MACE-MPA-0 (machine-learned potential) run on Nb3Mo3CN5 in P3m1 (remark: doubtful: it relaxed to a cell whose proportions differ from the given one's by over 8%) finished: E_form = -0.52 eV/atom
GGA-PBE run on PdNi3Ag2Sn2 in Pm finished: E_form = -0.08 eV/atom
r²SCAN run on HfSi5Ge6 in Cm (remark: doubtful: it includes the strain energy of another functional's geometry) finished: E_form = 0.16 eV/atom
WC run on Ge2Sb2Te5 in Cm (remark: doubtful: it includes the strain energy of another functional's geometry) finished: E_form = -0.05 eV/atom [lab value: Ge2Sb2Te5 (layered tetradymite-like, P-3m1): formation enthalpy -96.16 kJ/mol (298 K, silver-saturated, extrapolated from 455-505 K, EMF of galvanic cells)]
SevenNet-l3i5 (machine-learned potential) run on Pb2TiNbO6 in P4/mmm finished: E_form = -2.12 eV/atom
GGA-PBEsol run on ordered MgS0.25Se0.75 in Pm finished: E_form = -1.27 eV/atom
GGA-PBE run on Pt2HgTe3 in P-3m1 (remark: doubtful: it includes the strain energy of another functional's geometry) finished: E_form = -0.36 eV/atom
GGA-PBEsol run on beta-HgS in F-43m finished: E_form = -0.18 eV/atom [lab value: formation enthalpy -53.56 kJ/mol (black, 298 K)]
MACE-MPA-0 (machine-learned potential) run on Hf4O7Te in Pmm2 finished: E_form = -3.24 eV/atom
PET-OMat-S (machine-learned potential) run on TaPt3Se8 in P2/m (remark: doubtful: it includes the strain energy of another functional's geometry) finished: E_form = -0.42 eV/atom
GGA-PBEsol run on WCo2 in P-3m1 finished: E_form = 0.30 eV/atom
r²SCAN+rVV10 run on BN in Fm-3m (remark: doubtful: it includes the strain energy of another functional's geometry) finished: E_form = 0.43 eV/atom [lab value: BN (hexagonal, P63/mmc): formation enthalpy -252.5 kJ/mol (298 K)]
GGA-PBEsol run on FePd in Pm-3m (remark: not the ground state) finished: E_form = 0.11 eV/atom
PET-OMat-S+D3(BJ) (machine-learned potential) run on MgGeAs2 in Pna2_1 finished: E_form = -0.21 eV/atom
SCAN run on Hf2TiVN4 in P2/m (remark: doubtful: it includes the strain energy of another functional's geometry) finished: E_form = -1.81 eV/atom
PBE+U run on K3FeF6 in Fm-3m finished: E_form = -2.93 eV/atom